Calculated properties

## methylated amorphous SiO2 (a model of SiOCH), with 2.8 Si-CH3 and 1.4 OH per nm², reaction O-H* + Ru(tmm)(CO)3 → O-Ru(CO)3(tmm·H)* (Ru(tmm)(CO)3 = tricarbonyl(trimethylenemethane)ruthenium) at a full inhibitor layer of (dimethylamino)dimethyl(octyl)silane (bound by SiMe2(nOct)(NMe2) + H* → SiC10H23* + C2H7N; 0.7 per nm²), 1.45 nm² cell
HSE06-D3(BJ)//r²SCAN+rVV10 results
remark: not checked against measurements; one patch of a glass that a learned potential made; the slab may have a lower form
transition-state energy (relative to the separated reactants): 2.25 eV
activation barrier (from the adsorbed state): 2.83 eV
shift of the transition-state energy by the inhibitor (inhibited less uninhibited surface, each at its best site): 1.81 eV
reaction energy (from the separated reactants to the adsorbed products): 1.41 eV